First-principles data

Rb3NiO2 (P42/mnm), no spin by PBEsol+U -> density of states within about 0.4 eV of the Fermi energy 0.493 states/eV per atom
WCo2Pt (I4/mmm), external pressure of 5 GPa by optB88-vdW -> density of states within about 0.4 eV of the Fermi energy 1.082 states/eV per atom, largest atomic spin magnetic moment 0.452 Bohr magnetons
Cu2CoS3 (Pmmn), +0.5% uniaxial strain along [001] by LDA -> density of states within about 0.4 eV of the Fermi energy 0.698 states/eV per atom
ZrMoSi2C4 (P3m1), P3m1 order with 20% unlike pairs by r2SCAN (remark: doubtful: the average over energy may be far from the value at the Fermi level itself, and can even change the other way) -> density of states within about 0.4 eV of the Fermi energy 0.323 states/eV per atom
Li7Mg5Ni4Ag2 (Cm) by r2SCAN+SOC -> density of states within about 0.4 eV of the Fermi energy 0.397 states/eV per atom
VSn2S4Se2 (Cm), nonmagnetic calculation by GAM -> density of states within about 0.4 eV of the Fermi energy 0.524 states/eV per atom
TaNbC2 (Cm) by r2SCAN -> density of states within about 0.4 eV of the Fermi energy 0.322 states/eV per atom
AuAgSn4 (Imma) by LDA -> density of states within about 0.4 eV of the Fermi energy 0.431 states/eV per atom